{"compound": "Sc-Ni-Sn compound ScNiSn", "space_group": "No. 216", "system": "(110)-oriented surface, thickness t = 4.3 Å", "method": "r²SCAN", "mean distance to the nearest neighbour [Å]": 2.435, "distance between the film's outermost nuclei [Å]": 2.175, "shortest distance between two atoms [Å]": 2.362}
{"compound": "Ta-Co compound Ta4Co5", "system": "(100)-oriented slab, parent-cubic {110} orientation, thickness of about 12 Å, with replacement of the outermost cobalt by ruthenium", "method": "GGA-PBEsol", "mean distance to the nearest neighbour [Å]": 2.498, "height between the outermost atoms [Å]": 11.24, "distance from a replaced site to the nearest atom of the rest of the film [Å]": 2.505}
{"compound": "TaW2Mo", "space_group": "Immm", "system": "(010) surface, 4.5 Å film", "method": "r²SCAN", "mean distance to the nearest neighbour [Å]": 2.621, "distance between the film's outermost nuclei [Å]": 2.327, "shortest distance between two atoms [Å]": 2.559}
{"compound": "AgAl6", "space_group": "I4/mmm", "system": "(101) surface, 8.6 Å film", "method": "r²SCAN", "mean distance to the nearest neighbour [Å]": 2.719, "distance between the film's outermost nuclei [Å]": 7.797, "shortest distance between two atoms [Å]": 2.700}